{"compound": "Ba2V2Se2OF2", "space_group": "I4/mmm", "system": "uniaxial strain ε = +1.5% along [100]", "method": "BEEF-vdW", "remark": "not the ground state", "average volume per atom [Å^3/atom]": 19.8}
{"compound": "SrY3Zn2", "space_group": "P4/mmm", "method": "SCAN+rVV10", "remark": "doubtful: it includes the strain energy of another functional's geometry", "E_f [eV per atom]": -0.21}